[r2SCAN+D3(BJ)] MoWAs₂Br₂ [P3m1, #156]: cell volume per atom = 20.4 A^3/atom
[PBEsol+DMFT] MoZr₂Ge₂Si₄ [C2, #5], at 6 GPa: largest paramagnetic-state d-shell local moment at long times = 0.031 Bohr magnetons, largest instantaneous d-shell magnetic moment = 1.728 Bohr magnetons, quasiparticle mass renormalisation = 1.028
[HSE06+D3] Zr2TiS4Se2 [P3m1], +2% uniaxial strain along [11-20]: calculated electronic band gap = 0.72 eV
[SCAN+rVV10] BTe [P3̄m1, #164]: calculated electronic band gap = 1.82 eV
[HSE06+D3(BJ)] WVTiTaS₈ [P2/m, #10]: calculated electronic band gap = 0.00 eV
[vdW-DF-cx] ZnMoO4 [I41/a]: formation energy per atom = -1.91 eV atom⁻¹ [observed: ZnMoO4 (P-1): formation enthalpy -1.9687 eV/atom]
[r²SCAN] TaZrTi2O8 [P422]: cell volume per atom = 10.3 A^3/atom
[r²SCAN] Ta₂Se₃ [P2₁/m, #11], +1.5% (001) biaxial strain: calculated electronic band gap = 0.00 eV
[LDA] Kr [P63/mmc]: lowest zone-center optical phonon frequency (negative if imaginary) = 30.15 1/cm
[r²SCAN] HgK₂SiTe₄ [I4̄2m, #121], uniaxial strain ε = +0.75% along [001]: conduction-band effective mass = 0.35 m_0
[PET-OMAD-S (machine-learned potential)] W2Nb3C5 [R-3m]: lowest zone-center optical phonon frequency (negative if imaginary) = 48.45 1/cm
[PBEsol] Al₂HgPo₄ [I4̄, #82] (remark: doubtful: the gap is so narrow that the bands may be inverted): directionally averaged hole effective mass (harmonic mean) = 0.051 m_0
[r²SCAN] Re3Ir [Pm-3m], on the lattice of Mn3Ir (remark: doubtful): electronic density of states near the Fermi level (within about 0.2 eV) = 0.732 states/eV per atom, c12 = 250.5 GPa
[r²SCAN] Heusler FeCo2In [Fm-3m]: bulk modulus B = 162 GPa
[PBEsol] Al₄Ni₃ [R3̄m, #166]: cell volume per atom = 14.3 A^3/atom
[rev-vdW-DF2] tantalum(IV) sulfide [R3̄m, #166], uniaxial strain ε = +1.2% along [112̄0]: electronic density of states near the Fermi level (within about 0.2 eV) = 0.519 states/eV per atom, strain energy per atom = 1.310 meV per atom, stress along the uniaxial loading direction (positive for tension) = 1.826 GPa
[PBEsol] cesium selenite [P321, #150] (remark: doubtful): directionally averaged hole effective mass (harmonic mean) = 2.551 m_0
[HSE06] ilmenite-type cadmium metastannate, uniaxial strain ε = +1.2% along [11̄00]: calculated minimum direct band gap = 2.856 eV, strain energy per atom = 1.043 meV per atom, stress along the uniaxial loading direction (positive for tension) = 2.139 GPa [observed: unstrained CdSnO3 (ilmenite, R-3): band gap 3.07 eV]
[LDA (VWN)] SbPSe [P4/nmm, #129]: calculated electronic band gap = 0.00 eV
[r²SCAN] SrMgSi [Pnma], +2% uniaxial strain along [100], other dimensions held: calculated electronic band gap = 0.29 eV
[HSE06] Mn2Cl2BrI [R3m], +1% uniaxial strain along [0001], other dimensions held: max. atomic spin moment ms = 4.583 Bohr magnetons
[rSCAN] Hg₄CdSe₂Te₃ [C2/m, #12], at 1.5 GPa: calculated electronic band gap = 0.00 eV
[r²SCAN] In2AlB2N5 [R3m]: density ρ = 5.487 g/cm3, mean distance to the closest neighbouring atom = 1.739 angstrom, unit-cell edge length a = 3.078 angstrom, unit-cell edge length c = 38.55 angstrom, mean distance between the aluminum site and the 4 closest atoms = 1.875 angstrom
[PBEsol] Sn₂AuCu₉ [P4/mmm, #123], at the lattice parameters of Pd₉AuSn₂: electronic density of states near the Fermi level (within about 0.4 eV) = 0.338 states/eV per atom